* amorphous phase of InGaZnO4 (3 K/ps quench), Ga atom (with a share of the trapped electrons; neighbours O at 1.84, 1.93 and 2.00 Å; nearest metal Zn at 2.55 Å; 1.54 Å from the defect) at an O vacancy (charge 0; the missing O was bonded to 2 Ga and 2 Zn; nearest metals Ga at 1.5 Å, Zn at 1.8 Å, Zn at 1.9 Å, Ga at 2.4 Å and Zn at 3.5 Å): r2SCAN ΔSCF (remark: not checked against measurements; a learned potential made the glass) Ga 2p BE shift vs. mean Ga BE of the defect-free film -0.31 eV
* diamond cubic elemental silicon, Si self-interstitial, charge -1, spin 1/2, about C2v symmetry, nucleus: Si with 4 Si at 2.34 to 2.35 Å, 3.98 Å from the atom with the most spin, mean of 4 alike: DFT-HSE06 (remark: probably depends on the cell's size; sensitive to the k-mesh) atomic spin population (Voronoi partitioning) 0.010 electrons, s-projected spin magnetization within the atom's PAW sphere 0.004 electrons, atomic p spin population ρp (PAW sphere) 0.001 electrons
* reaction Ir(acac)(CO)2(g) + 12 N2O(g) → Ir(s) + 7 CO2(g) + 3/2 H2(g) + 12 N2(g) + 2 H2O(g), acac: acetylacetonate: r2SCAN+rVV10//rev-vdW-DF2 (remark: this method missed its lab check, putting depositions too far uphill) ΔE_elec of reaction -29.50 eV, Gibbs free energy of reaction at 200 °C and 1 bar partial pressure of each gas -36.70 eV, Gibbs free energy of reaction at 300 °C and 1 bar partial pressure of each gas -38.02 eV, Gibbs free energy of reaction at 400 °C and 1 bar partial pressure of each gas -39.37 eV
* aqueous cleavage of the Si-C bond of Si(OH)3-C≡CH (a cluster model of a low-k film, as made or after a plasma) by F⁻, 3 additional explicit H₂O, etchant at 1 mol L⁻¹, alternative pathway (associative) rather than the lowest found: r2SCAN-D4/SMD//B3LYP-D4 (remark: this method missed its lab check) overall free-energy barrier ΔG‡ (25 °C, largest climb from the reactants or any earlier minimum) 54.4 kJ mol⁻¹